a-In–Ga–Zn–O with cation ratio In:Ga:Zn = 1:1:2, Zn atom (neighbours O at 2.03, 2.03, 2.07, 2.19 and 2.23 Å; H at 1.78 Å; nearest metal In at 3.13 Å; 1.78 Å from the defect) at interstitial H (charge 0; as H on metal; nearest metals Zn at 1.8 Å, Ga at 2.7 Å, Zn at 2.9 Å, In at 2.9 Å and In at 3.2 Å) by HSE06 on r²SCAN geometries (remark: a learned potential made the glass; the structure isn't a minimum in HSE06; this form is never the stable one in HSE06) => spin-up minus spin-down s-electron count in the atomic PAW sphere 0.004 electrons, atomic p spin population (PAW sphere) 0.021 electrons, d spin density integrated over the atom's PAW sphere 0.049 electrons
a-InGaZnO4, O atom (neighbours Ga at 1.88 Å (which has 5 O), Zn at 1.96 Å (3 O), In at 2.07 Å (4 O); 2.64 Å from the defect) at an O vacancy (charge +1; the missing O was bonded to 1 In, 1 Ga and 1 Zn; nearest metals Ga at 1.7 Å, Zn at 2.1 Å, In at 2.2 Å, Zn at 2.8 Å and Zn at 3.0 Å) by HSE06 on r²SCAN geometries (remark: a learned potential made the glass; this form is never the stable one in HSE06) => spin-up minus spin-down s-electron count in the atomic PAW sphere 0.002 electrons, atomic p spin population (PAW sphere) 0.051 electrons
a-In–Ga–Zn–O with cation ratio In:Ga:Zn = 1:3:2, In atom (neighbours O at 2.10, 2.10, 2.23, 2.24, 2.40 and 2.44 Å; nearest metal Ga at 3.07 Å; 3.75 Å from the defect) at an O vacancy (charge +1; the missing O was bonded to 1 In and 3 Ga; nearest metals Ga at 1.6 Å, Ga at 1.8 Å, Ga at 2.3 Å, In at 2.4 Å and Ga at 3.2 Å) by HSE06 on r²SCAN geometries (remark: a learned potential made the glass; this form is never the stable one in HSE06) => spin-up minus spin-down s-electron count in the atomic PAW sphere 0.002 electrons, atomic p spin population (PAW sphere) 0.000 electrons, d spin density integrated over the atom's PAW sphere 0.000 electrons
a-In–Ga–Zn–O with cation ratio In:Ga:Zn = 1:3:6, Ga atom (neighbours O at 1.85, 1.88, 1.92, 1.98 and 2.04 Å; nearest metal Zn at 2.78 Å; 4.06 Å from the defect) at an O vacancy (charge +1; the missing O was bonded to 2 Ga and 1 Zn; nearest metals Ga at 1.7 Å, Ga at 1.8 Å, Zn at 2.6 Å, Zn at 3.2 Å and Ga at 3.3 Å) by HSE06 on r²SCAN geometries (remark: a learned potential made the glass; this form is never the stable one in HSE06) => spin-up minus spin-down s-electron count in the atomic PAW sphere -0.001 electrons, atomic p spin population (PAW sphere) -0.001 electrons, d spin density integrated over the atom's PAW sphere 0.000 electrons